- Sr$_6$Se$_5$S (C2/m, no. 12), inner-shell 3d5/2 electrons of Sr atoms: HSE06 binding energy relative to the valence band maximum 131.11 eV
- LuCu$_2$O$_4$ (C2/c, no. 15), at 600 kelvin: r2SCAN κ$_L$ 6.5 W/m-K, lattice thermal conductivity without isotope scattering 6.5 W/m-K, polycrystalline lattice thermal conductivity (100 nm grain size) 4.4 W/m-K, phonon thermal diffusivity 1.8 mm²/s, isochoric heat capacity per unit volume 3.67 MJ/(m³ K), heat-capacity-weighted anharmonic linewidth-to-frequency ratio in percent 2.2
- SrCu$_2$Sn$_2$ (C2/m, no. 12): PBEsol + SOC electron–phonon mass-enhancement parameter λ 0.36, share of the total EPC constant due to the three lowest-frequency phonon branches 39 %, superconducting transition temperature 0.00 K, T$_c$ (anisotropic) 0.00 K, renormalized Sommerfeld coefficient γ$_0$(1 + λ$_{ep}$) 6.1 mJ/(K² mol of formula units), spin-summed Fermi-level DOS 0.38 per eV per atom
- LaAg$_2$O$_4$ (C2/c, no. 15), at 300 kelvin: r2SCAN κ$_L$ 11 W/m-K, lattice thermal conductivity without isotope scattering 11 W/m-K, polycrystalline lattice thermal conductivity (100 nm grain size) 6.3 W/m-K, phonon thermal diffusivity 4.2 mm²/s, isochoric heat capacity per unit volume 2.51 MJ/(m³ K), heat-capacity-weighted anharmonic linewidth-to-frequency ratio in percent 1.3
- AgIn$_3$P$_2$Se$_2$ (P$\bar{4}$m2, no. 115): r2SCAN+rVV10 (remark: without LO-TO splitting) highest phonon wavenumber at q = 0 (without LO–TO splitting) 329 cm^-1
- Sr$_2$PtIrO$_6$ (C2/m, no. 12): r2SCAN (remark: without LO-TO splitting) highest phonon wavenumber at q = 0 (without LO–TO splitting) 713 cm^-1
- SrAgScS3 (P21/m), electrons: HSE06 + SOC thermoelectric power at 900 K and a carrier density of 1e+18 cm⁻³ -582 uV/K, thermoelectric power at 900 K and a carrier density of 1e+19 cm⁻³ -385 uV/K, thermoelectric power at 900 K and a carrier density of 1e+20 cm⁻³ -195 uV/K, thermoelectric power at 900 K and a carrier density of 1e+21 cm⁻³ -53 uV/K
- (H$_3$O)(HF)$_3$F (P$\bar{1}$, no. 2): r2SCAN+rVV10 phonon free energy at 50 K 185 meV per atom, phonon free energy at 100 K 183 meV per atom, phonon free energy at 200 K 174 meV per atom, phonon free energy at 298 K 160 meV per atom, phonon free energy at 600 K 94 meV per atom, phonon free energy at 1000 K -34 meV per atom